First-principles data

| crystal | symmetry | system | method | calculated band gap [eV] |
|---|---|---|---|---|
| HfSi2C3 (100) | Imm2, No. 44 | 6.4 Å thin film | PBEsol | 1.0 |
| MgPt2In | I4/mmm, No. 139 | - | HSE06 | 0.0 |
| ordered Mg2In2.5Ga0.5 | - | (001) film, ca. 14 Å thick, in the ordered crystal's own setting, outermost In sites occupied by Al | LDA | 0.0 |
| ordered CdS0.5Te0.5 (100) | Pmn2_1, No. 31 | 13.1 Å thin film | HSEsol | 2.1 |
| Ta3V2C5 | - | (100) film, film thickness ~9 Å, {211}-oriented with respect to the parent cubic axes, W in place of the outermost Ta | rev-vdW-DF2 | 0.0 |
| La2ScGe2 (100) | P4/mbm, No. 127 | 11.2 Å thin film | HISS+SOC | 0.0 |
| CuF3 (copper(III) fluoride) | C2/m, No. 12 | sheet, 2 ML | r²SCAN+D3(BJ) | 1.7 |
| MgTiCuIn | - | (110) film, about 11 Å thick | PBEsol+DMFT | 0.0 |
| ScCr6Ge6 | P6/mmm | - | HISS | 0.0 |
| MnPt4Ni5 | P4/m | (110) surface, 8.4 Å film | HSE06 | 0.0 |
| Ca3Au2AgIn3 (10-10) | P-62m, No. 189 | 13.7 Å thin film | WC | 0.0 |
| Pt2Cu | - | (0001) film, about 13 Å thick, with Ni for the outermost Pt | LDA (VWN) | 0.0 |